Simulation summary

When CoRh5 (Cmmm, no. 65) is calculated with GGA-PBEsol, the density of states within about 0.2 eV of the Fermi level is 1.521 states/eV per atom, the spin polarisation near the Fermi level is 12.67 % and the largest spin moment on one atom is 1.390 μB.
When niobium nitride (Fm-3m, no. 225) is calculated with GGA-PBEsol (remark: doubtful), the density of states within about 0.2 eV of the Fermi level is 0.434 states/eV per atom.
When Ni3Pt2CoFe2 (Pmmm, no. 47) (at 16 GPa) is calculated with r²SCAN, the density of states within about 0.2 eV of the Fermi level is 0.423 states/eV per atom, the spin polarisation near the Fermi level is -29.09 % and the largest spin moment on one atom is 3.178 μB.
We ran MN12-SX on MoTaC2 (P-6m2, no. 187) and found that its density of states within about 0.2 eV of the Fermi level is 0.360 states/eV per atom and its mean Fermi velocity is 5.011 10⁵ m/s.
We ran r2SCAN+D3(BJ) on VReSe3Te (Pm) (-2% biaxial strain in the (001) plane) and found that its density of states within about 0.2 eV of the Fermi level is 0.294 states/eV per atom, its energy relative to the unstrained cell is 10.20 meV/atom and its mean in-plane stress, positive in tension is -3.968 GPa.
When SnAg2Cu3 (Amm2, no. 38) is calculated with r²SCAN, the density of states within about 0.2 eV of the Fermi level is 0.288 states/eV per atom.
We ran GGA-PBEsol on AlFe7 (I4/mmm, no. 139) ((001)-plane biaxial strain: +2.4%) and found that its density of states within about 0.2 eV of the Fermi level is 1.108 states/eV per atom, its spin polarisation near the Fermi level is -0.01 %, its largest spin moment on one atom is 2.249 μB, its magnetocrystalline anisotropy (positive for an easy axis) is -0.023 meV/atom, its magnetocrystalline anisotropy per volume (positive for an easy axis) is -0.321 MJ/m³ and its orbital moment of the most magnetic element is 0.052 μB.
When Zr4CN3 (Cmmm) is calculated with HSE, the density of states within about 0.2 eV of the Fermi level is 0.241 states/eV per atom.
When Zn2Ni4Y3 (C2/m, no. 12) is calculated with r²SCAN, the density of states within about 0.2 eV of the Fermi level is 0.561 states/eV per atom.
When CoRu4Zr5 (P4/mmm, no. 123) (at 6 GPa) is calculated with r²SCAN (remark: doubtful), the density of states within about 0.2 eV of the Fermi level is 0.403 states/eV per atom.
When RuRbS2 (C2/c, no. 15) (at 1.5 GPa) is calculated with r²SCAN, the density of states within about 0.2 eV of the Fermi level is 0.673 states/eV per atom.
When PtIrBaO6 (P312, no. 149) is calculated with LDA, the density of states within about 0.2 eV of the Fermi level is 0.674 states/eV per atom, the spin polarisation near the Fermi level is -4.30 % and the largest spin moment on one atom is 0.993 μB.
We ran GGA-PBEsol on Pb6PtSr (P4/mmm, no. 123) and found that its density of states within about 0.2 eV of the Fermi level is 0.507 states/eV per atom.
When Cu4Pd2Ti (C2/m, no. 12) (in the TiPd2Au4 lattice) is calculated with GGA-PBEsol, the density of states within about 0.2 eV of the Fermi level is 0.524 states/eV per atom.
When Pt2Fe5Pd (Imm2) (on the lattice of Mn2Fe5Pd) is calculated with GGA-PBEsol (remark: doubtful), the density of states within about 0.2 eV of the Fermi level is 1.401 states/eV per atom, the spin polarisation near the Fermi level is 24.95 % and the largest spin moment on one atom is 1.643 μB.
We ran LDA on SnGaPt6 (Fm-3m, no. 225) and found that its density of states within about 0.2 eV of the Fermi level is 0.503 states/eV per atom.
When Pt3MoSi2 (P4/mmm, no. 123) is calculated with LDA, the density of states within about 0.2 eV of the Fermi level is 0.608 states/eV per atom.
We ran WC on Sr2TaZrO6 (R-3) and found that its density of states within about 0.2 eV of the Fermi level is 0.210 states/eV per atom.
We ran optB88-vdW on Ti2Ru7 (Fmmm) and found that its density of states within about 0.2 eV of the Fermi level is 1.280 states/eV per atom.
When CaLaZn (I4mm) (+0.8% uniaxial strain along [100]) is calculated with vdW-DF-C09, the density of states within about 0.2 eV of the Fermi level is 0.785 states/eV per atom, the mean Fermi velocity is 3.100 10⁵ m/s, the energy relative to the unstrained cell is 0.349 meV/atom and the uniaxial stress, positive in tension is 0.382 GPa.
We ran HSE on NaCl-type scandium phosphide and found that its density of states within about 0.2 eV of the Fermi level is 0.077 states/eV per atom.
We ran rVV10 on ZrTaSnSe6 (Cm) and found that its density of states within about 0.2 eV of the Fermi level is 0.293 states/eV per atom.
When Ag2PbSnO4 (P-6m2) (on the lattice of Na2PbSnO4) is calculated with GGA-PBEsol, the density of states within about 0.2 eV of the Fermi level is 0.166 states/eV per atom.
When Al3Ru4Nb (Cmmm, no. 65) ((100)-plane biaxial strain: +1.6%) is calculated with LDA, the density of states within about 0.2 eV of the Fermi level is 0.510 states/eV per atom.